We ran PBE+D4 on trigonal Bi5SbTe5Se [P3m1, No. 156] and found that its energy of mixing from Bi6Te5Se and Sb6Te5Se in the P3m1 structure is 6.470 meV/atom.